Simulation summary

## an isolated pair of neutral Cl and Fe atoms, lowest electronic state found, classical scattering by the repulsive part of the potential, by centre-of-mass energy
scalar-relativistic r2SCAN results
remark: not checked against measurements
momentum-transfer cross section at 100 eV: 2.98 Å²
momentum-transfer cross section at 300 eV: 1.79 Å²
momentum-transfer cross section at 1000 eV: 0.927 Å²
momentum-transfer cross section at 3000 eV: 0.434 Å²

## vacuum-separated HfO2 (111) slab containing 4 cation planes and constructed from the cubic structure (space group Fm-3m), unpassivated, symmetry enforced
r2SCAN+rVV10 results
remark: not checked against measurements; keeps its phase only while its symmetry is held
mean Bader charge of the cations in cation layer 1, counted inward from the surface and averaged over the two faces: 2.68 e
mean Bader charge of the cations in cation layer 2, counted inward from the surface and averaged over the two faces: 2.70 e

## cyclo-CH2CH2CHCHCH_ads at the Ir(111) surface
rev-vdW-DF2 results
net atoms-in-molecules (AIM) charge of the adsorbate: -0.13 e
work function shift on adsorption at 1 adsorbate per 1.03 nm²: -0.77 eV
top harmonic vibrational frequency of the adsorbed species: 2982 1/cm

## Pt(111) with 0.9 Cl per nm² on its terrace, etch step *PtCl3 + *Cl → PtCl4(g) (the Pt is an adatom, and takes Cl from the terrace), 1.07 nm² cell
transition-state theory on RPBE//r2SCAN+rVV10 results
remark: not checked against measurements; its electronic state is in doubt; the products lie above the transition state
log10 of the first-order rate constant k (s⁻¹) for crossing the barrier at 25 °C: 3.2
log10 of the first-order rate constant k (s⁻¹) for crossing the barrier at 250 °C: 7.3
log10 of the first-order rate constant k (s⁻¹) for crossing the barrier at 600 °C: 9.4